DFT results

Calculations on Mo$_{3}$Ti$_{3}$Ge$_{2}$Si (P$\bar{6}$2m) (-1% uniaxial strain parallel to [0001]) with r2SCAN yield an average transverse strain of 0.259 %.